Q: What does GGA-PBE give for a neutral N vacancy (site 2 of 2) in orthorhombic ZrHf₂CN₂ [Imm2] (cell size N_atoms = 30)?
A: The average outward breathing displacement of the defect's nearest neighbours is 0.061 Å and the greatest distance moved by any host atom is 0.072 Å.

Task: estimate the GGA-PBEsol result for a neutral Hf-on-Zr antisite (site 1 of 2) in HfZr3O8 [Pmm2] (24-atom cell).
Answer: average outward breathing displacement of the defect's nearest neighbours -0.017 Å and greatest distance moved by any host atom 0.017 Å

Task: estimate the GGA-PBE result for a neutral In vacancy in cubic InSn₃ [Pm3̄m] (cell size N_atoms = 32).
Answer: average outward breathing displacement of the defect's nearest neighbours -0.044 Å and greatest distance moved by any host atom 0.044 Å

Q: What does GGA-PBEsol give for a neutral C vacancy in hexagonal tungsten carbide [P6̄m2] (cell size N_atoms = 36)?
A: The average outward breathing displacement of the defect's nearest neighbours is 0.017 Å and the greatest distance moved by any host atom is 0.026 Å.

Task: estimate the GGA-PBE result for a neutral C vacancy (site 2 of 3) in orthorhombic silicon carbide [Imm2] (cell size N_atoms = 30) (remark: doubtful: the result may have an error that comes from the set-up or the analysis).
Answer: average outward breathing displacement of the defect's nearest neighbours 0.313 Å

Q: What does r²SCAN give for a neutral Sn vacancy in columbite-type stannic oxide (cell size N_atoms = 48)?
A: The average outward breathing displacement of the defect's nearest neighbours is 0.037 Å and the greatest distance moved by any host atom is 0.210 Å.

Q: What does GGA-PBE give for neutral B on the N site in tetragonal boron nitride [I4̄m2] (-2% biaxial strain in the (001) plane, 32-atom supercell)?
A: The average outward breathing displacement of the defect's nearest neighbours is 0.093 Å and the greatest distance moved by any host atom is 0.149 Å.

Task: estimate the GGA-PBE result for neutral Ta on the Lu site (site 1 of 2) in monoclinic NbTaLu₂O₈ [P2] (cell size N_atoms = 24).
Answer: average outward breathing displacement of the defect's nearest neighbours -0.071 Å and greatest distance moved by any host atom 0.364 Å

Task: estimate the GGA-PBEsol result for a neutral Co vacancy (site 1 of 2) in hexagonal Co₆NbTa [P6̄m2] (cell size N_atoms = 24).
Answer: average outward breathing displacement of the defect's nearest neighbours -0.013 Å and greatest distance moved by any host atom 0.091 Å

Q: What does GGA-PBEsol give for neutral Se on the Si site (site 2 of 2) in monoclinic Hg₂BaSi₂Se₇ [Pc] (cell size N_atoms = 24)?
A: The average outward breathing displacement of the defect's nearest neighbours is 0.264 Å and the greatest distance moved by any host atom is 0.957 Å.

Task: estimate the r²SCAN result for neutral Sn on the Ge site (site 1 of 6) in trigonal SnSi₂Ge₃ [P3m1] (cell size N_atoms = 48).
Answer: average outward breathing displacement of the defect's nearest neighbours 0.116 Å and greatest distance moved by any host atom 0.144 Å

Q: What does rev-vdW-DF2 give for a neutral Se vacancy (next to 3 W) in hexagonal TaWSe₄ [P6̄m2] (cell size N_atoms = 24)?
A: The average outward breathing displacement of the defect's nearest neighbours is -0.067 Å and the greatest distance moved by any host atom is 0.083 Å.